Calculated properties

- RbKGe2Br6 (space group C2/c): r2SCAN+rVV10 quadrupole coupling size (K) 0.773 MHz, highest NQR line (K) 0.396 MHz, field gradient Vzz (Ge) -7.75 ×10²¹ V/m², field gradient's asymmetry (Ge) 0.27, quadrupole coupling size (Ge) 36.7 MHz, highest NQR line (Ge) 6.08 MHz
- VMo2 (space group I4/mmm): r²SCAN formation energy -0.1 eV/atom
- YCd2SbO6 (space group R3): r²SCAN distance to the next valence band 0.00 eV
- Sr6SnGe2 (space group Immm): r²SCAN states at Fermi level with spin-orbit coupling 0.18 per eV per atom